Simulation summary

Task: estimate the r²SCAN ΔSCF result for a Ga atom (neighbours O at 1.76, 1.88, 1.88 and 1.90 Å; nearest metal Ga at 2.97 Å) in underdense amorphous InGaZnO4 of density 5.53 g/cm³ (non-defective cell, melt-quench realization 5) (remark: not checked against measurements; a learned potential made the glass).
Answer: core-level Ga 2p binding-energy shift (relative to its element's mean in the defect-free film) -0.16 eV